Simulation summary

## NaYSiS$_4$ in P2$_1$, No. 4
r2SCAN results
phonon free energy F$_{ph}$(50 K): 42 meV atom⁻¹
phonon free energy F$_{ph}$(100 K): 39 meV atom⁻¹
phonon free energy F$_{ph}$(200 K): 23 meV atom⁻¹
phonon free energy F$_{ph}$(298 K): -3 meV atom⁻¹
phonon free energy F$_{ph}$(600 K): -124 meV atom⁻¹
phonon free energy F$_{ph}$(1000 K): -341 meV atom⁻¹

## Ba3Ti2O7 in Fmm2, holes
HSE06 with spin–orbit coupling results
peak thermoelectric power factor per relaxation time at 300 K: 21 ×10¹⁰ W/(m K² s)
peak thermoelectric power factor per relaxation time at 600 K: 33 ×10¹⁰ W/(m K² s)
peak thermoelectric power factor per relaxation time at 900 K: 41 ×10¹⁰ W/(m K² s)

## beta-LiFePO$_4$, temperature: 600 K
r²SCAN+U results
median mean free path of heat-carrying phonons: 8.6 nm
median speed of heat-carrying phonons: 3.5 km s⁻¹
median τ$_{ph}$ (heat carriers): 2.3 ps

## CrWO$_4$ in Cmmm, No. 65
r²SCAN+U results
α$_V$/3 at 300 K: 3.6 10⁻⁶/K
average linear CTE (300–1000 K): 5.0 10⁻⁶/K
mean linear CTE at 300 K (full QHA): 3.7 10⁻⁶/K
average Gruneisen parameter at 300 K: 0.92
thermal pressure coefficient at 300 K: 2.6 MPa/K
volumetric expansion from zero-point vibrations relative to the static lattice: 0.61 % of volume